Crystal, Space group, Case, Functional, Remark, Result
reactant complex of the gas-phase oxidative addition Mo(CH2CHCH2)Cp(CO) + CH4 → MoH(CH2CHCH2)(CH3)Cp(CO), -, singlet, ωB97M-V//ωB97X-D3(BJ), not checked against measurements, relative enthalpy ΔH at 298 K (isolated reactants taken as zero) -25.8 kJ/mol
adsorbate-free Ta (110) facet, -, "Ru atom (in C8H10O2Ru; bonded to 6 C, and to 3 Ta of the surface) of the adsorbed product of the step Ru(dmbd)(CO)3 → Ru(dmbd)(CO)2* + CO* (dmbd = 2,3-dimethylbutadiene), coverage 0.81 per nm²", PBEsol ΔSCF on r2SCAN+rVV10 geometries, not checked against measurements; the product may have lower forms; less sure for a transition metal in a compound, "core-level Ru 3d5/2 binding-energy shift (relative to Ru bonded to 7 C in gaseous Ru(dmbd)(CO)3, after adding the adsorbate-free surface's work function) -2.35 eV"
amorphous oxide of Ga and Zn in the atomic ratio 1:5, -, "O atom (bonded to 1 Ga and 3 Zn; 2.71 Å from the defect) at interstitial H (charge -1; as H on metal; nearest metals Zn at 1.7 Å, Zn at 1.8 Å, Zn at 2.9 Å, Zn at 3.0 Å and Ga at 3.1 Å)", DFT (r2SCAN), "not checked against measurements; a learned potential made the glass; usually not the lowest form at this charge; without the cell's charged background, about 0.2 eV higher per unit of positive charge; with the core hole its sign may differ", "initial-state ΔBE(O 1s) vs. the O mean in the defect-free film 0.13 eV; O 1s binding energy shift without final-state effects, relative to the same atom in the absence of the defect -0.24 eV"
manganese substituting for molybdenum next to one hydrogen adatom in free-standing monolayer 2H-MoSe2, -, -, hybrid DFT (HSE06), -, equilibrium charge state at midgap 0.00 e; upper limit of the stable charge-state range 1 e; minimum stable defect charge q_min -1 e
non-crystalline InGaZnO4 with 6.9 surface OH per nm², -, "reaction O-H* + O-SiH2I* → (O)2SiH2* + HI (later ligand exchange; following O-H* + SiH2I2 → O-SiH2I* + HI; the grafted Si is bonded to one O of the surface), 1.16 nm² cell", HSE06-D3(BJ)//r2SCAN+rVV10, r2SCAN+rVV10 missed its lab check on barriers; one patch of a glass that a learned potential made; the forward barrier counts from a state in which a bond has already changed; the saddle may be that of another motion, "forward barrier from an intermediate state 0.59 eV; activation energy of the reverse reaction starting from an intermediate 1.04 eV; energetic span of the reaction path, desorption included (largest rise from any state to a later one) 1.08 eV"
Ga in hcp Ru at the symmetric tilt grain boundary with boundary plane (11-21) and rotation axis [1-100], -, one solute atom per 0.84 nm², RPBE, the same calculation in r2SCAN missed its lab check, "ΔE_seg for the most stable segregation site, bulk Ru substitutional reference (negative = attractive) -0.58 eV"
lone Co adatom on two epitaxial Zn monolayers strained to the in-plane lattice of the underlying Cu(111), -, -, transition-state theory on RPBE with r2SCAN+rVV10's prefactor, not checked against measurements; the added element's arrangement is assumed, site-to-site jump frequency per path along the easiest direction at 25 °C 6.8e+09 s⁻¹; site-to-site jump frequency per path along the easiest direction at 100 °C 2.2e+10 s⁻¹; site-to-site jump frequency per path along the easiest direction at 250 °C 8.1e+10 s⁻¹
low-cristobalite SiO2(101) carrying 4.9 single (Q³) SiOH groups per 100 Å², -, "reaction Zn-O-H* + SiCl4 → Zn-O-SiCl3* + HCl (next cycle's ligand exchange; following O-H* + ZnMe2 → O-ZnMe* + CH4 and then O-ZnMe* + H2O → O-Zn(OH)* + CH4; the grafted Zn is bonded to one O and one OH of the surface), 1.63 nm² cell", HSE06-D3(BJ)//r2SCAN+rVV10, not checked against measurements, adsorption energy E_ads of the reactant (negative = exothermic) -0.53 eV; E_rxn at the preferred site among those considered (non-interacting reactants to non-interacting products) -0.77 eV
a shorted capacitor of polar (Pca21) Hf0.5Zr0.5O2 (001) between Ta-ended TaN(111) electrodes, -, "8 cation planes thick, ordered alloy, rock-salt TaN strained to fit the film, abrupt single-domain model, polarization counted from cubic fluorite, with 1/2 O removed and 1/2 N added for each outermost cation at its top interface", RPBE on r2SCAN+rVV10 geometries, "not checked against measurements; an electrode reconstructed; a band edge is near the Fermi level in r2SCAN+rVV10, so carriers may spill into the film; electrons in the film probably pin an interface's barrier; such voltages were far off in lab checks, mostly with the wrong sign", built-in potential at zero displacement field (top minus bottom electron barrier) -0.57 V
"amorphous-phase Al2O3 with a clean, unfunctionalized surface", -, "etch step CF3I(g) → CF3 (on 1 O) + I (on 1 Al), with the surface's O-Al and O-Al formed, and O-Al parted (CF3I breaking its C-I bond), 1.11 nm² cell", RPBE//r2SCAN+rVV10, not checked against measurements; one patch of a glass that a learned potential made, "ΔE‡ relative to the adsorbed reactants 1.59 eV; ETS (relative to separated reactants) 1.53 eV; backward activation energy Ea,b 2.35 eV"
B3-type BeO with Mg at 50% cation-site occupancy, -, "stress-free, one quasi-random Be24Mg24O48 cell", DFT (LDA), not checked against measurements, cell length a 4.140 Å
H interstitial near the HfO2–Ge(001) interface, -, "0.2 Å into the Ge from interface 1, the upper (001) face of Ge against HfO2, bonded to 1 O at charge +1, bonded to 1 O at charge -1", hybrid DFT (HSE06), "one site in one model; the H stays a proton, with its electrons on the stack's own atoms", "spin-only total magnetic moment of the supercell, charge state -1 0.00 Bohr magnetons; length of the shortest bond formed by the H atom, with O, charge state -1 0.960 Å; IAO atomic charge of H for the defect in charge state -1 0.36 e"
InP (indium phosphide), -, "phosphorus–cadmium complex (PIn–CdIn), in its lowest form at each charge", DFT (r2SCAN), -, "lowest principal value of the elastic dipole tensor for q = -1, EF = E_VBM (positive = expansive) -8.6 eV; second-largest principal value of the elastic dipole tensor Pij at q = -1 with the Fermi level at the valence band edge (positive sign for expansion) -8.3 eV; P1 in the -1 charge state for EF = Ev (elastic dipole principal values ordered P1 ≥ P2 ≥ P3, positive for dilatation of the crystal) 0.9 eV"
As2Se3 glass, -, "reaction As-Se + HCl → As-Cl + H-Se of one molecule with one As-Se bond, at the bond with the lowest transition state found", PBE0-D3(BJ) on r2SCAN+rVV10 geometries, "barely checked against measurements; a learned potential made the glass; probably about 0.2 eV too low, to judge by coupled cluster on molecules; the attacked bond doesn't fully break", Ea (from the molecule's lowest state next to the bond) 0.72 eV
Rh(hfac)(CO)2 adsorbed on Rh(211) precovered with 5.6 NH per nm², -, "1.78 nm² cell, hfac: hexafluoroacetylacetonate", optB88-vdW//rev-vdW-DF2, the same calculation in rev-vdW-DF2 missed its lab check on clean surfaces, Ead (negative = bound) -2.64 eV
β-ZrF4 (100) surface, -, "ligand transfer F* + CH3COOH → CH3COO* + HF, which hands CH3COO to a top Zr atom (originally bonded to 6 F), 1.54 nm² cell", rev-vdW-DF2//r2SCAN+rVV10, not checked against measurements; the product has a lower form, reaction energy ΔE = E(separated products) − E(separated reactants) 0.38 eV; ΔE_des of the gaseous product 0.87 eV
Si4O5N2 glass, -, "reaction Si-N + HCl → Si-Cl + H-N of one molecule with one Si-N bond, at one 1.84 Å bond picked for a low product, with the attacked Si bonded to 3 O and 1 N, and the leaving N to 3 Si at angles of 110° and 142° to the bond", PBE0-D3(BJ) on r2SCAN+rVV10 geometries, not checked against measurements; a learned potential made the glass, relative energy ΔE of the reactant complex (free gas + empty glass = 0) 1.55 eV
gas-phase ligand exchange Ti(N(CH3)2)4 + Al(CH3)2Cl → Ti(N(CH3)2)3Cl + Al(N(CH3)2)(CH3)2, -, -, PW6B95-D3(BJ)//ωB97X-D3(BJ), not checked against measurements; the saddle lies below the separated products; a lower saddle may exist, "enthalpy of activation at 298 K (singlet pathway, from separated reactants) -80.3 kJ/mol"
N-precovered Ir(111) (5.8 N per nm²) with adsorbed Ir(CH2CHCH2), -, 1.03 nm² cell, rev-vdW-DF2, -, net QTAIM charge on the adsorbate 0.48 e; adsorbate-induced work function change -1.10 eV; maximum harmonic vibrational wavenumber of the adsorbate 3103 1/cm
zinc-blende GaP, F-43m, "Mg on Ga's site next to Mg on Ga's site, charge -1, spin 1/2, about C2v symmetry, nucleus: P with 4 Ga at 2.35 to 2.37 Å, 3.76 Å from the atom with the most spin, mean of 4 alike", hybrid DFT (HSE06), probably depends on the cell's size, Voronoi spin population of the atom 0.024 electrons; s-orbital spin population in the atom's PAW sphere 0.001 electrons; p-orbital spin population in the atom's PAW sphere 0.016 electrons
the aqueous cleavage of the Si-C bond of Si(OH)2F-CH3 (a cluster model of a low-k organosilicate) by water (helped by ethylenediamine), -, "3 further explicit waters, etchant at 1 mol/L, associative path", ωB97M-V/C-PCM//B3LYP-D4, this method missed its lab check, "Gibbs energy change ΔG for forming the prereaction complex from the separated reactants at 25 °C 6.0 kJ/mol; ΔG_TS1 vs. isolated reactants (Si–O bond making plus 2 H transfers, T = 25 °C) 42.9 kJ/mol; G_rel of the intermediate (adduct, 25 °C, separated reactants as reference) 28.1 kJ/mol; ΔG(TS2) vs. separated reactants (Si–C scission, 2 H transfers, 25 °C) 130.1 kJ/mol; ΔG of the product complex vs. separated reactants (25 °C) -87.9 kJ/mol"
the aqueous cleavage of the Si-H bond of Si(SiH3)2F-H (a cluster model of silicon) by water (helped by H3PO4), -, "3 further explicit waters, etchant at 1 mol/L, associative path", ωB97M-V/SMD//B3LYP-D4, this method missed its lab check, ΔE‡_elec(gas) contribution to ΔG‡ (25 °C) 30.4 kJ/mol; implicit solvation contribution to the free energy barrier at 25 °C 13.4 kJ/mol; ΔZPE‡ at 25 °C -11.5 kJ/mol; thermal contribution to the activation enthalpy (excluding zero-point energy) at 25 °C -0.4 kJ/mol; −TΔ‡S (25 °C) 54.8 kJ/mol
GaAs (gallium arsenide), -, "boron substitutional on gallium (BGa), neutral", r2SCAN + T-matrix, not checked against measurements, lowest phonon resonance frequency (sharp or broad resonance) in the scattering phase shifts 3.7 THz
clean (2×2)-reconstructed InN(0001) with indium adatoms, -, "reaction C3H8(g) → CH(CH3)2* + H* (dissociative adsorption; CH(CH3)2 goes to the In adatom and H to the In rest atom) at an adatom and the nearest rest atom (bare In and bare In), 1.30 nm² cell", HSE06-D3(BJ)//r2SCAN+rVV10, not checked against measurements, reaction energy from separated reactants to product -0.17 eV
diamond (carbon), -, "cadmium substitutional (CdC), charge +1, spin 3/2, about Td symmetry", hybrid DFT (HSE06), such values missed their lab check; not corrected for spin contamination; values under 150 MHz may be the supercell's, axial ZFS DSS from the spin-spin interaction alone 0.00 MHz; unsigned ZFS E value (electron spin dipolar term only) 0.00 MHz
CeO2 (ceria), "Fm-3m, No. 225", "(110) face, fluorite-type structure, 15.4 Å slab, with a stepped cut in a cell of 3.85 × 10.88 Å, for the outermost O atom", DFT (r2SCAN), may depend on the slab's thickness, Bader charge -1.19 e; shortest O-Ce interatomic distance 2.318 Å
Ge (germanium), -, "indium–arsenic complex (InGe–AsGe), at the measured lattice, charge 0, atom: In with 3 Ge at 2.55 to 2.56 Å and 1 As at 2.62 Å, part of the defect", HSE06 ΔSCF on r2SCAN geometries, "such values missed their lab check, which had only other elements; one k-point can split like atoms by about 0.3 eV", In 3d core-level binding energy shift relative to substitutional In on the Ge site in charge state -1 0.51 eV
ZnO (zinc oxide), -, "nitrogen–indium complex (NO–InZn), in its lowest form at each charge", DD-r2SCAN, not checked against measurements, "relaxation volume of the defect with charge 0 7.5 Å3; strain derivative of the formation energy in charge state 0 under tensile biaxial strain in the (001) plane -84 meV/%; formation energy change per unit tensile strain under [100] uniaxial stress, defect charge 0 -23 meV/%"
"GaN(10-10), with one NH2 on each top Ga and one H on each top N", -, "reaction NH2* + N2H4 → NHNH2* + NH3 (surface group's replacement), 0.99 nm² cell", RPBE//r2SCAN+rVV10, not checked against measurements, "E_ads before reaction (negative = bound) 0.02 eV; net reaction energy including product desorption, from separated reactants to separated products 0.14 eV; energy change from the separated reactants to the separated products, at the energetically preferred site found -0.01 eV; energy change from separated reactants to products still adsorbed on the surface 0.15 eV; energy of desorption of the gaseous product -0.01 eV"
4H-silicon carbide, -, "fluorine–germanium complex (F_i–Ge_Si), 4H polytype, charge -1, on the Si site with 4 C at 1.88 to 1.89 Å, atom: F with 3 Si at 1.87 Å and 6 C at 2.27 to 2.30 Å, part of the defect", r2SCAN ΔSCF, "such values missed their lab check, which had only other elements", "F 1s core-level binding energy shift relative to substitutional F on the C site in charge state +1 -2.76 eV; initial-state term of ΔEB(F 1s) (reference: F on the C site, defect charge +1) -2.86 eV; final-state relaxation contribution to the F 1s BE shift (reference: F on the C sublattice at charge +1) 0.10 eV"
AlN (aluminum nitride), -, "vacancy–calcium complex (VN–CaAl), charge 0, atom: Ca with 4 N at 2.20 to 2.89 Å, part of the defect", HSE06 ΔSCF on r2SCAN geometries, "such values missed their lab check, which had only other elements", Ca 2p core-level binding energy shift relative to substitutional Ca on the Al site in charge state -1 1.03 eV
non-crystalline HfO2 carrying 6.7 OH per nm² of surface, -, "C atom (in C4H10O3P; bonded to 2 H and 2 C; one of 2 alike) of reacted BuPO3H2 (split into C4H10O3P (on Hf) and H (on O)), coverage 0.42 per nm²", PBEsol ΔSCF on r2SCAN+rVV10 geometries, "its lab check passed, but had no case like this; one small patch, and a learned potential made the glass; other products may be lower", "C 1s binding energy (referenced to the vacuum level of the adsorbate-free surface, calibrated to one measured line) 289.82 eV"